First-principles data

formula  system  theory  remark  segregation energy from a substitutional site in bulk Mo (negative if bound) [eV]
Br segregated at the Σ9 (114)[11̄0] symmetric tilt grain boundary in bcc Mo  substituting for Mo 1.7 Å from the boundary plane, one solute atom per 0.84 nm²  r2SCAN  this method missed its lab check  -1.66